MnGa4 (Im-3m), +1% biaxial strain in the (111) plane | PBEsol+DMFT | maximum PM-phase persistent d-shell moment 0.714 Bohr magnetons | largest instantaneous d-shell moment m_inst 2.033 Bohr magnetons | effective mass enhancement 1.757
Mg2Lu3In (P-3m1) | r2SCAN | ΔEf -0.25 eV per atom
RbLiCl2 (P4/nmm), +0.8% uniaxial strain along [001] | DD-r2SCANH+SOC | calculated band gap Eg 8.36 eV
YScIn2N4 (Cm) | r2SCAN | reciprocal of the direction-averaged inverse hole effective mass 0.577 m0
SnGe5Se5Te (P3m1) | WC (remark: doubtful: the gap is so narrow that the bands may be inverted) | average electron effective mass 0.41 m0
SrAlF6 (Fm-3m), on the lattice of CaAlF6 | PBEsol | lowest optical phonon frequency at Γ (imaginary shown as negative) -98.08 cm-1
Pt3GeSi2 (Cm) | r2SCAN | average distance from the Ge site to its 4 nearest neighbors 2.623 Å
BaMoPO6 (P312) | HSE06 (remark: not the ground state) | maximum atom-resolved spin moment 0.618 Bohr magnetons
TiGe (Pnma), on the lattice of ZrGe | r2SCAN | DOS near EF (about ±0.2 eV) 0.444 states/eV per atom
Ta3W3N4 (P4mm) | PET-OMat-S (machine-learned potential) (remark: without LO-TO splitting) | highest Γ-point phonon frequency 622 cm-1
CuCoZnGa (F-43m) | HSE03 | net magnetic moment μ 0.42 μ_B/atom
Ga3P2As (I-4m2), -3% biaxial strain in the (001) plane, other dimensions held | HSE06 | calculated direct band gap 2.335 eV | E_strain 25.00 meV/atom | average in-plane stress (tensile positive) -6.505 GPa
Na3TeO3F3 (R3) | SevenNet-l3i5 (machine-learned potential) | elastic stiffness constant C44 22.05 GPa | Poisson's ratio (Voigt–Reuss–Hill average) 0.269 | aggregate compressional wave velocity VP 4.502 km s⁻¹ | polycrystalline transverse sound velocity 2.529 km s⁻¹ | Debye characteristic temperature from elastic data 347.2 K
Ti2MoPd (P4/mmm) | PBEsol | bulk resistivity × MFP, directional mean 11.89 10⁻¹⁶ Ω m² | ρλ perpendicular to the c-axis 10.43 10⁻¹⁶ Ω m² | ρλ product along [001] 16.53 10⁻¹⁶ Ω m² | Poisson's ratio (Voigt–Reuss–Hill average) 0.358 | aggregate compressional wave velocity VP 5.609 km s⁻¹ | polycrystalline transverse sound velocity 2.639 km s⁻¹
CdZn3Se3Te (P3m1) | PBEsol (remark: doubtful) | lattice thermal conductivity in the c direction at 300 K 5.530 W/mK
PtZn2 (I4/mmm), on the lattice of PtAu2 | r2SCAN | average distance from each atom to its closest neighbor 2.704 Å | average distance from the Zn site to its 12 nearest neighbors 2.936 Å
ordered Ta5Mo0.5W0.5 (C2/m), +1.5% biaxial strain in the (001) plane | LDA | calculated band gap Eg 0.00 eV
Hf3BN2 (Immm), -2.25% biaxial strain in the (001) plane, other dimensions held | r2SCAN | average distance from each atom to its closest neighbor 2.251 Å | distance from boron to the closest atom in its first coordination shell 2.251 Å | maximum distance from B to its first-shell neighbors 2.301 Å
InSbGeTe4 (R3m), +2% biaxial strain in the (0001) plane | LDA (VWN) (remark: doubtful: the gap is so narrow that the bands may be crossed or inverted) | calculated band gap Eg 0.10 eV
GaAl2P3 (Imm2), -2% uniaxial strain along [100] | HSE06 | calculated direct band gap 2.495 eV
Bi2OSe2 (C2/m) | HSE06+D3(BJ) | lowest optical phonon frequency at Γ (imaginary shown as negative) 39.34 cm-1
CaPtCN (P4/nmm) | r2SCAN | DOS near EF (about ±0.2 eV) 0.197 states/eV per atom
rutile TiO2 (P42/mnm) | r2SCAN-L | calculated band gap Eg 1.93 eV [measured: band gap 3.03 eV (rutile, bulk)]
SbGa3Se4Te2 (Cm) | optB86b-vdW (remark: doubtful: it includes the strain energy of another functional's geometry) | ΔEf -0.32 eV per atom
Ti3C2 (P-3m1) | HSE06 | average volume per atom 11.9 Å^3/atom
CsRbHCl (R3m) | r2SCAN | one-third of the trace of the high-frequency dielectric tensor 2.482 | orientationally averaged refractive index in the long-wavelength limit 1.576 | birefringence (ne − no) 0.004
Cu2CoCrO4 (C2/m), +1.2% biaxial strain in the (001) plane | PET-OMat-S (machine-learned potential) | average volume per atom 11.0 Å^3/atom
NaK2Br3 (I4/mmm) | LDA | compression modulus 24 GPa
KTl2NbSe4 (I-42m) | PBEsol | average volume per atom 30.1 Å^3/atom
ordered Sn0.5Ge0.5Se2 (C2/m), -0.75% biaxial strain in the (100) plane | r2SCAN+D3(BJ) | maximum distance from Se to its first-shell neighbors 2.683 Å | strain perpendicular to the (100) plane 0.624 %
ZnCdSn3O8 (Cm), +0.5% uniaxial strain along [010] | r2SCAN | average volume per atom 13.1 Å^3/atom
GaGe2SbSe5 (P3m1), on the lattice of ScGe2SbSe5 | rVV10 | calculated band gap Eg 0.00 eV